Computed values

Q: What does MS-B86bl give for Sr_i[0] in hexagonal Sr2Zn2Sb2O [P6_3/mmc, hexagonal] (42-atom cell, from the pure elements) (remark: doubtful: it includes the strain energy of another functional's geometry)?
A: The formation energy is 2.2 eV.

Task: estimate the r²SCAN result for orthorhombic AlBP2 [Pmn2_1, orthorhombic].
Answer: lattice constant a 3.473 Å, lattice constant b 6.325 Å and lattice constant c 5.739 Å

Q: What does GGA-PBEsol give for tetragonal MgAg2GeSe4 [I-4, tetragonal]?
A: The volume is 25 Å³ per atom.

Q: What does HISS give for Pt_Ru in L12 NbRu3 (1 in 24)?
A: The density of states within about 0.4 eV of the Fermi level is 0.758 states/eV per atom.

Task: estimate the HSE06 result for Sb substituting for Ge in Li2PbGeCl6 [R3] (1 in 4).
Answer: calculated widest gap near the Fermi level 2.882 eV, calculated gap between filled and empty levels 0.592 eV, net spin moment of the cell 1 μB and largest spin moment on one atom 0.574 μB

Q: What does GGA-PBEsol give for orthorhombic Ti2BN [Cmcm, orthorhombic]?
A: The density of states within about 0.4 eV of the Fermi level is 0.379 states/eV per atom.

Task: estimate the r²SCAN+rVV10 result for tetragonal ReW2Ni12 [I4/m, tetragonal].
Answer: formation energy -0.1 eV per atom

Task: estimate the HSE06 result for monoclinic SrLa2Ag2Al7 [C2/m, monoclinic].
Answer: density of states within about 0.4 eV of the Fermi level 0.368 states/eV per atom

Q: What does r²SCAN give for As_i[0] in monoclinic La4BiAsSe2 [P2/m, monoclinic] (32-atom cell, from the pure elements)?
A: The formation energy is 1.7 eV.

Q: What does OFR2 give for the (111) face of cubic CuSn2 [Fm-3m, cubic] (18.5 Å film) (remark: doubtful: it includes the strain energy of another functional's geometry)?
A: The surface energy is 0.6 J/m².

Task: estimate the GGA-PBEsol result for Sc3NiAu2 [P-3m1].
Answer: bulk modulus 116 GPa

Task: estimate the GGA-PBEsol result for Pb_P (next to 2 P) in tetragonal HgP2 [P4_32_12, tetragonal] (1 in 32).
Answer: calculated gap between filled and empty levels 0.000 eV

Q: What does r²SCAN give for Ti_Sc (7-fold site) in rhombohedral Sc4Ir3 [R-3m, rhombohedral] (1 in 16)?
A: The lattice constant a is 4.499 Å, the lattice constant c is 22.09 Å, the mean distance from the doped site to its 7 nearest neighbours is 2.685 Å and the change in volume per atom is -0.819 %.

Q: What does MGGAC give for filled skutterudite BaFe4Sb12?
A: The density of states within about 0.4 eV of the Fermi level is 0.338 states/eV per atom, the spin polarisation near the Fermi level is -90.93 % and the largest spin moment on one atom is 0.793 μB.

Q: What does GGA-PBEsol give for Ti_Nb in cubic NbV2Al [Fm-3m, cubic] (1 in 8) (remark: doubtful)?
A: The net spin moment of the cell is 0.000 μB and the largest spin moment on one atom is 1.477 μB.

Task: estimate the HSE06 result for Nb_Ga in delafossite copper gallium oxide [R-3m, rhombohedral] (14.3% Nb) (remark: doubtful).
Answer: net spin moment of the cell 2 μB

Task: estimate the GGA-PBEsol result for Ti_Zr in rhombohedral ZrNb3C3 [R3m, rhombohedral] (1 in 4).
Answer: density of states within about 0.4 eV of the Fermi level 0.548 states/eV per atom

Q: What does optB88-vdW give for Sn_Ga[0] in trigonal Ca3PtGa3Sn2 [P31m, trigonal] (27-atom cell, from the pure elements) (remark: doubtful: it includes the strain energy of another functional's geometry)?
A: The formation energy is 0.4 eV.

Q: What does r²SCAN+rVV10 give for triclinic Mg2MnI3Br3 [P1, triclinic]?
A: The formation energy is -1.6 eV per atom.

Task: estimate the GGA-PBEsol result for Si_Te in cubic mercury telluride [F-43m, cubic] (1 in 27).
Answer: substitution energy 1.6 eV

Q: What does HSE06+D3 give for a two-dimensional structure of triclinic InClBr2 [P1, triclinic] (1 layer)?
A: The calculated smallest direct gap is 4.581 eV.

Task: estimate the GGA-PBEsol result for a film with its surfaces parallel to the (11-20) planes of LaY4Al2 (about 8 Å thick (on the ordered crystal's own axes), with Cd for the outermost Al).
Answer: calculated band gap 0.0 eV

As measured, Pb0.8Sn0.2Te (alloy, Fm-3m) has a band gap of 0.21 eV (300 K, p-type, electrolyte contact, near-surface region, capacitance-voltage extrapolation).
Task: estimate the HSEsol result for the (110) surface of Pb4SnTe5 [I4/mmm] (9.6 Å film).
Answer: calculated smallest direct gap 1.060 eV

Task: estimate the r²SCAN+D3(BJ) result for a two-dimensional structure of monoclinic ordered W0.4Mo0.6S1.8Se0.2 [Cm, monoclinic] (1 layer).
Answer: formation energy -0.9 eV per atom